DFT results

rev-vdW-DF2 gives atomic F overlayer on the Hf-N co-terminated (100) face of HfN (simulation cell of 1.03 nm² in the surface plane) (remark: the program warned about an electronic state) a work function (7.8 per nm²) of 6.51 eV, a mean Bader charge per adsorbate (7.8 per nm²) of -0.65 e, a work function (9.7 per nm²) of 7.27 eV, a mean Bader charge per adsorbate (9.7 per nm²) of -0.63 e, a work function (11.7 per nm²) of 6.57 eV and a mean Bader charge per adsorbate (11.7 per nm²) of -0.68 e.
rev-vdW-DF2 predicts that an adlayer of Al(CH3) on Al/Ir-terminated IrAl(110) (1.02 nm² cell) (remark: at best metastable in rev-vdW-DF2; a forced packing, past saturation) has a work function (11.7 per nm²) of 3.85 eV and a mean Bader charge per adsorbate (11.7 per nm²) of 0.88 e.
rev-vdW-DF2 gives one Mo atom on free-standing pristine monolayer 1H-TaS2 (where it lands, in a periodic sheet of 48 atoms) a work function (on the atom's side) of 5.46 eV.
r2SCAN+rVV10 gives Ag on Pd(100) in pseudomorphic registry (2 monolayers) (remark: the slab's magnetism may be an artefact) a work function of 4.40 eV, a shortest distance from the first layer to substrate Pd of 2.83 Å, a Bader charge per atom of the first layer of 0.09 e, a magnitude of the top layer's Hirshfeld spin moment per atom of 0.00 μB and a top layer's d-band centre relative to the Fermi level of -4.43 eV.